DFT results

B-Nb2O5, point defect Ag_i
functional: DD-RSH-CAM
remark: a lower state may be missing; a charge may not be stable; this method missed its lab check on levels
zero-phonon line for electron capture in charge state +2: 3.14 eV
relaxation energy for electron capture in charge state +2: 1.45 eV
average vibrational quantum for electron capture by a centre of charge +2: 61 meV
classical activation energy for non-radiative electron capture by a centre of charge +2: 0.50 eV
peak emission energy E_em for electron capture at charge +2 (if radiative): 1.69 eV
full width at half maximum of the emission band at 300 K for electron capture at charge +2: 0.77 eV

Zn7MgSe8 (space group F-43m), point defect As_Se, ordered alloy, 16e site, 4 Zn neighbours at a mean 2.47 Å
functional: r2SCAN with HSE06 band edges
remark: this method missed its lab check on levels
zero-phonon line for electron capture in charge state 0: 1.75 eV
relaxation energy for electron capture in charge state 0: 0.24 eV
average vibrational quantum for electron capture by a centre of charge 0: 25 meV
HR factor S, lower limit (e⁻ capture, charge state 0): 9.7
classical activation energy for non-radiative electron capture by a centre of charge 0: 2.35 eV
full width at half maximum of the emission band at 300 K for electron capture at charge 0: 0.27 eV

AlGa7As8 (space group F-43m), point defect Fe_Al, ordered alloy
functional: r2SCAN with HSE06 band edges
remark: this method missed its lab check on levels
zero-phonon line for electron capture in charge state 0: 0.76 eV
relaxation energy for electron capture in charge state 0: 0.09 eV
full width at half maximum of the emission band at 300 K for electron capture at charge 0: 0.16 eV

stibnite Sb2S3 (space group Pnma), In on Sb's site, on the 4c site with 5 S neighbours at a mean 2.70 Å
functional: r2SCAN+rVV10 with HSE06 band edges
no-phonon line energy for hole trapping by the defect in charge state -2: 1.37 eV
lattice relaxation energy for hole capture by the -2 charge state: 0.41 eV
mean energy of the phonons coupled to hole capture by a centre of charge -2: 20 meV
Huang–Rhys factor (lower bound) for hole capture in the -2 charge state: 20.5
classical barrier ΔE_b for non-radiative hole capture in the -2 charge state: 0.57 eV
PL FWHM (300 K, hole capture, initial charge -2): 0.35 eV

cristobalite-like GeSe2 (space group I-42d), point defect Bi_Ge
functional: DD-RSH-CAM
remark: a charge may not be stable; this method missed its lab check on levels
zero-phonon line for electron capture in charge state 0: 1.72 eV
relaxation energy for electron capture in charge state 0: 0.54 eV
average vibrational quantum for electron capture by a centre of charge 0: 18 meV
classical activation energy for non-radiative electron capture by a centre of charge 0: 0.65 eV
peak emission energy E_em for electron capture at charge 0 (if radiative): 1.18 eV
full width at half maximum of the emission band at 300 K for electron capture at charge 0: 0.40 eV

rhombohedral TiBaO3 (space group R3m), point defect Rh_Ba
functional: DFT-HSE06
no-phonon line energy for hole trapping by the defect in charge state 0: 2.38 eV
lattice relaxation energy for hole capture by the 0 charge state: 2.02 eV
mean energy of the phonons coupled to hole capture by a centre of charge 0: 39 meV
classical barrier ΔE_b for non-radiative hole capture in the 0 charge state: 0.02 eV

ZnMgO2 (space group Pmc21), point defect Nb_Mg, ordered alloy
functional: DD-RSH-CAM
no-phonon line energy for hole trapping by the defect in charge state +2: 3.62 eV
lattice relaxation energy for hole capture by the +2 charge state: 1.51 eV
mean energy of the phonons coupled to hole capture by a centre of charge +2: 78 meV
Huang–Rhys factor (lower bound) for hole capture in the +2 charge state: 19.4
classical barrier ΔE_b for non-radiative hole capture in the +2 charge state: 0.74 eV
luminescence peak if a centre of charge +2 captures a hole radiatively: 2.11 eV

rhombohedral LaAlO3 (space group R-3c), Mg on Al's site
functional: DFT-HSE06
remark: a lower state may be missing; a charge may not be stable; not checked against measurements
zero-phonon line for electron capture in charge state 0: 5.13 eV
relaxation energy for electron capture in charge state 0: 0.82 eV
average vibrational quantum for electron capture by a centre of charge 0: 60 meV
HR factor S, lower limit (e⁻ capture, charge state 0): 13.6
classical activation energy for non-radiative electron capture by a centre of charge 0: 5.66 eV
peak emission energy E_em for electron capture at charge 0 (if radiative): 4.31 eV

B3 AlP, point defect Pt_Al
functional: DFT-HSE06
no-phonon line energy for hole trapping by the defect in charge state -1: 1.20 eV
lattice relaxation energy for hole capture by the -1 charge state: 0.20 eV
mean energy of the phonons coupled to hole capture by a centre of charge -1: 44 meV
Huang–Rhys factor (lower bound) for hole capture in the -1 charge state: 4.6
classical barrier ΔE_b for non-radiative hole capture in the -1 charge state: 1.23 eV
luminescence peak if a centre of charge -1 captures a hole radiatively: 1.00 eV

Al5Y3O12 garnet, point defect Sr_Al, at the 16a Wyckoff position with 6 O nearest neighbours, average distance 1.92 Å
functional: r2SCAN with HSE06 band edges + a polaron self-interaction correction
remark: a charge may not be stable; this method missed its lab check on levels
zero-phonon line for electron capture in charge state 0: 4.90 eV
relaxation energy for electron capture in charge state 0: 1.42 eV
average vibrational quantum for electron capture by a centre of charge 0: 65 meV
HR factor S, lower limit (e⁻ capture, charge state 0): 21.8
classical activation energy for non-radiative electron capture by a centre of charge 0: 2.13 eV
full width at half maximum of the emission band at 300 K for electron capture at charge 0: 0.78 eV

ZrHfO4 (space group P-1), point defect Pt_Hf, ordered alloy
functional: r2SCAN with HSE06 band edges
zero-phonon line for electron capture in charge state -1: 2.84 eV
relaxation energy for electron capture in charge state -1: 2.40 eV
average vibrational quantum for electron capture by a centre of charge -1: 29 meV
classical activation energy for non-radiative electron capture by a centre of charge -1: 0.02 eV

ZnMgSe2 (space group P-4m2), point defect P_i, ordered alloy
functional: DFT-HSE06
remark: a lower state may be missing; a charge may not be stable; this method missed its lab check on levels
no-phonon line energy for hole trapping by the defect in charge state 0: 1.54 eV
lattice relaxation energy for hole capture by the 0 charge state: 1.45 eV

InAl3P4 (space group P-43m), interstitial Mo, an ordered alloy
functional: r2SCAN with HSE06 band edges
remark: a lower state may be missing
no-phonon line energy for hole trapping by the defect in charge state 0: 1.26 eV
lattice relaxation energy for hole capture by the 0 charge state: 0.18 eV
mean energy of the phonons coupled to hole capture by a centre of charge 0: 38 meV
Huang–Rhys factor (lower bound) for hole capture in the 0 charge state: 4.7
classical barrier ΔE_b for non-radiative hole capture in the 0 charge state: 1.64 eV
PL FWHM (300 K, hole capture, initial charge 0): 0.25 eV

Al2SbAs (space group P-4m2), H on Sb's site, an ordered alloy
functional: r2SCAN+rVV10 with HSE06 band edges
zero-phonon line for electron capture in charge state +2: 0.96 eV
relaxation energy for electron capture in charge state +2: 0.52 eV
average vibrational quantum for electron capture by a centre of charge +2: 19 meV
HR factor S, lower limit (e⁻ capture, charge state +2): 27.0
classical activation energy for non-radiative electron capture by a centre of charge +2: 0.09 eV
full width at half maximum of the emission band at 300 K for electron capture at charge +2: 0.39 eV

3R-MoS2 (space group R3m), point defect Pt_Mo
functional: DD-RSH-CAM
zero-phonon line for electron capture in charge state 0: 0.77 eV
relaxation energy for electron capture in charge state 0: 0.06 eV
peak emission energy E_em for electron capture at charge 0 (if radiative): 0.72 eV
full width at half maximum of the emission band at 300 K for electron capture at charge 0: 0.13 eV

ferroelectric NbLiO3 (space group R3c), point defect Au_Li
functional: r2SCAN with HSE06 band edges
no-phonon line energy for hole trapping by the defect in charge state +1: 2.61 eV
lattice relaxation energy for hole capture by the +1 charge state: 1.19 eV
mean energy of the phonons coupled to hole capture by a centre of charge +1: 52 meV
Huang–Rhys factor (lower bound) for hole capture in the +1 charge state: 22.9
classical barrier ΔE_b for non-radiative hole capture in the +1 charge state: 0.42 eV
PL FWHM (300 K, hole capture, initial charge +1): 0.67 eV

Al3GaP4 (space group P-43m), point defect Mn_Ga, ordered alloy
functional: DD-RSH-CAM
remark: a charge may not be stable; this method missed its lab check on levels
zero-phonon line for electron capture in charge state 0: 2.04 eV
relaxation energy for electron capture in charge state 0: 0.20 eV
average vibrational quantum for electron capture by a centre of charge 0: 39 meV
HR factor S, lower limit (e⁻ capture, charge state 0): 5.2
classical activation energy for non-radiative electron capture by a centre of charge 0: 4.21 eV
peak emission energy E_em for electron capture at charge 0 (if radiative): 1.84 eV

2H-MoSe2, point defect Sr_Mo
functional: DD-RSH-CAM
remark: not converged with the cell's size
no-phonon line energy for hole trapping by the defect in charge state -2: 0.97 eV
lattice relaxation energy for hole capture by the -2 charge state: 0.02 eV
luminescence peak if a centre of charge -2 captures a hole radiatively: 0.94 eV
PL FWHM (300 K, hole capture, initial charge -2): 0.08 eV

AlGa3P4 (space group P-43m), point defect Hf_Ga, ordered alloy
functional: r2SCAN with HSE06 band edges + a polaron self-interaction correction
remark: this method missed its lab check on levels
no-phonon line energy for hole trapping by the defect in charge state 0: 1.55 eV
lattice relaxation energy for hole capture by the 0 charge state: 0.09 eV
PL FWHM (300 K, hole capture, initial charge 0): 0.16 eV

ferroelectric LiTaO3 (space group R3c), Ni on Ta's site
functional: r2SCAN with HSE06 band edges
remark: a charge may not be stable; this method missed its lab check on levels
zero-phonon line for electron capture in charge state -2: 3.10 eV
relaxation energy for electron capture in charge state -2: 1.07 eV
average vibrational quantum for electron capture by a centre of charge -2: 83 meV
HR factor S, lower limit (e⁻ capture, charge state -2): 12.9
classical activation energy for non-radiative electron capture by a centre of charge -2: 0.95 eV
full width at half maximum of the emission band at 300 K for electron capture at charge -2: 0.73 eV

luzonite AlGa3As4, point defect W_Ga, ordered alloy
functional: r2SCAN with HSE06 band edges
no-phonon line energy for hole trapping by the defect in charge state 0: 0.98 eV
lattice relaxation energy for hole capture by the 0 charge state: 0.06 eV
PL FWHM (300 K, hole capture, initial charge 0): 0.13 eV

AlGaSb2 (space group P-4m2), point defect W_Al, ordered alloy
functional: r2SCAN+rVV10 with HSE06 band edges
no-phonon line energy for hole trapping by the defect in charge state 0: 0.65 eV
lattice relaxation energy for hole capture by the 0 charge state: 0.05 eV
PL FWHM (300 K, hole capture, initial charge 0): 0.12 eV